Simulation summary

The reaction [C4H12NSi]* + CoCp(CO)2 → [C4H12NSi]Co(C5H5)(CO)* + CO (CoCp(CO)2 = dicarbonyl(cyclopentadienyl)cobalt) at a full inhibitor layer of bis(dimethylamino)dimethylsilane (bound by SiMe2(NMe2)2 + H* → SiC4H12N* + C2H7N; 2.1 per nm²) on a-SiO2 with a surface OH coverage of 4.1 per nm² (1.45 nm² cell, gas at 10 Pa) was studied in transition-state theory on HSE06-D3(BJ)//r2SCAN+rVV10 (remark: not checked against measurements; its electronic state is in doubt; one patch of a glass that a learned potential made; the slab has a lower form; with estimated vibrations), where its log10 of the net rate per site in s⁻¹, ignoring competing reactions (150 °C) equals -17.8, its log10 of the net rate per site in s⁻¹, ignoring competing reactions (250 °C) equals -14.4 and its log10 of the net rate per site in s⁻¹, ignoring competing reactions (350 °C) equals -12.2. The reaction Cu(dmap)2 → Cu(dmap)* + dmap* (Cu(dmap)2 = bis(1-dimethylamino-2-propoxo)copper) at a full inhibitor layer of aniline (bound by aniline → C6H6N* + ½ H2; 4.5 per nm²) on clean TiN (100) facet (1.78 nm² cell, gas at 10 Pa) was studied in transition-state theory on rev-vdW-DF2//r2SCAN+rVV10 (remark: not checked against measurements; a surface atom is drawn up, over an unknown barrier; from a constrained structure, not a true saddle; its electronic state is in doubt; the final products' energy is unknown; with estimated vibrations), where its log10 of the net rate per site in s⁻¹, ignoring competing reactions (150 °C) equals -53.9, its log10 of the net rate per site in s⁻¹, ignoring competing reactions (250 °C) equals -44.2 and its log10 of the net rate per site in s⁻¹, ignoring competing reactions (350 °C) equals -37.6. The reaction O-H* + Ru(EtCp)2 → O-Ru(EtCp)* + EtCpH (Ru(EtCp)2 = bis(ethylcyclopentadienyl)ruthenium) at a full inhibitor layer of aniline (bound by aniline + OH* → C6H6N* + H2O; 4.6 per nm²), less one molecule per cell, on surface-hydroxylated (-111)-oriented monoclinic HfO2 carrying 2.3 terminally bound and 2.3 bridged OH per nm² (1.31 nm² cell, gas at 10 Pa) was studied in transition-state theory on optB88-vdW//r2SCAN+rVV10 (remark: not checked against measurements; from a constrained structure, not a true saddle; the final products' energy is unknown; with estimated vibrations), where its log10 of the net rate per site in s⁻¹, ignoring competing reactions (150 °C) equals -65.2, its log10 of the net rate per site in s⁻¹, ignoring competing reactions (250 °C) equals -53.0 and its log10 of the net rate per site in s⁻¹, ignoring competing reactions (350 °C) equals -44.6. Within transition-state theory on HSE06-D3(BJ)//r2SCAN+rVV10, the reaction MoCl5 → MoCl4* + Cl* (opening one of the surface's Si-Ge bonds) on Si0.5Ge0.5(100)-2×1 surface with one hydrogen atom bonded to each end of every dimer (1.22 nm² cell, gas at 10 Pa) (remark: r2SCAN+rVV10 missed its lab check on sticking probabilities; a higher saddle may lie on the way; its electronic state is in doubt; one random arrangement of the alloy; other bonds change too; the product can fall back, so it assumes a further step that takes 1 s; with estimated vibrations) is found to have a log10 of the net rate per site in s⁻¹, ignoring competing reactions (150 °C) of 2.9, a log10 of the net rate per site in s⁻¹, ignoring competing reactions (250 °C) of 2.3, a log10 of the net rate per site in s⁻¹, ignoring competing reactions (350 °C) of 1.2 and a log10 of the net rate per site in s⁻¹, ignoring competing reactions (450 °C) of -0.8. The reaction MoO2Br2 → MoO2Br* + Br* at a full inhibitor layer of (dimethylamino)trimethylsilane (bound by SiMe3(NMe2) → SiC5H14N* + ½ H2; 2.0 per nm²) on clean tungsten (110) surface (1.48 nm² cell, gas at 10 Pa) was studied in transition-state theory on r2SCAN+rVV10 (remark: not checked against measurements; a higher saddle may lie on the way; the product can fall back, so it assumes a further step that takes 1 s; with estimated vibrations), where its log10 of the net rate per site in s⁻¹, ignoring competing reactions (250 °C) equals -2.7, its log10 of the net rate per site in s⁻¹, ignoring competing reactions (400 °C) equals -1.9 and its log10 of the net rate per site in s⁻¹, ignoring competing reactions (550 °C) equals -1.4. The reaction Ru(PhEt)(Et-chd) → Ru(PhEt)* + Et-chd* (Ru(PhEt)(Et-chd) = (1-ethyl-1,4-cyclohexadiene)(ethylbenzene)ruthenium) at a full inhibitor layer of acetic acid (bound by AcOH → C2H3O2* + ½ H2; 6.7 per nm²), less one molecule per cell, on clean copper (111) surface (1.48 nm² cell, gas at 10 Pa) was studied in transition-state theory on optB88-vdW//r2SCAN+rVV10 (remark: not checked against measurements; a surface atom is drawn up, over an unknown barrier; from a constrained structure, not a true saddle; the final products' energy is unknown; the inhibitors move aside, over an unknown barrier; with estimated vibrations), where its log10 of the net rate per site in s⁻¹, ignoring competing reactions (150 °C) equals -22.9, its log10 of the net rate per site in s⁻¹, ignoring competing reactions (250 °C) equals -18.5 and its log10 of the net rate per site in s⁻¹, ignoring competing reactions (350 °C) equals -15.4. Within transition-state theory on rev-vdW-DF2//r2SCAN+rVV10, the reaction MoO2Br* + H2 → MoHO2* + HBr on amorphous Ta2O5 surface of 4.7 OH/nm² carrying the O-MoO2Br* product of the MoO2Br2 step O-H* + MoO2Br2 → O-MoO2Br* + HBr (1.27 nm² cell, gas at 10 Pa) (remark: not checked against measurements; one patch of a glass that a learned potential made; the adsorbed and transition states count from slightly different forms of the surface; the precursor's own reaction is doubtful; the slab has a lower form) is found to have a log10 of the net rate per site in s⁻¹, ignoring competing reactions (150 °C) of -14.9, a log10 of the net rate per site in s⁻¹, ignoring competing reactions (250 °C) of -11.6, a log10 of the net rate per site in s⁻¹, ignoring competing reactions (350 °C) of -9.3 and a log10 of the net rate per site in s⁻¹, ignoring competing reactions (450 °C) of -7.7. Within transition-state theory on rev-vdW-DF2//r2SCAN+rVV10, the reaction Rh(acac)3 → C15H20O6Rh* + H* (by C-H scission; Rh(acac)3 = tris(acetylacetonato)rhodium) at a full inhibitor layer of aniline (bound by aniline → C6H6N* + ½ H2; 1.9 per nm²), less one molecule per cell, on clean ruthenium (0001) surface (1.57 nm² cell, gas at 10 Pa) (remark: not checked against measurements; assumes that the H is carried off; with estimated vibrations) is found to have a log10 of the net rate per site in s⁻¹, ignoring competing reactions (150 °C) of 4.1, a log10 of the net rate per site in s⁻¹, ignoring competing reactions (250 °C) of 4.1 and a log10 of the net rate per site in s⁻¹, ignoring competing reactions (350 °C) of 3.7.